## N₂PaRb (R3̄m, rhombohedral)
r²SCAN results
bulk modulus: 97 GPa

## Sc3Fe2Ge3 (Cmcm)
r²SCAN results
bulk modulus: 102 GPa

## Al₆CuGaLa₂ (P4mm, tetragonal)
r²SCAN results
bulk modulus: 81 GPa

## AlPO₄ (aluminum orthophosphate) (P2₁, monoclinic)
r²SCAN results
bulk modulus: 17 GPa
experiment: AlPO4 (berlinite, P3121): bulk modulus = 29.3 GPa (298 K, adiabatic, constant electric field)